compound, symmetry, theory, ionization potential (IP) [eV]
BiInO4(010) surface, Cmmm, r²SCAN+rVV10, 7.82